First-principles data

- YMn2Ga2C in P4/mmm, -3% uniaxial strain along [100]: HSE06 (remark: without LO-TO splitting) top optical phonon 617 cm⁻¹
- InGaPSb in R3m, +2.4% uniaxial deformation along [0001]: PET-OMat-S (machine-learned potential) (remark: without LO-TO splitting) top optical phonon 296 cm⁻¹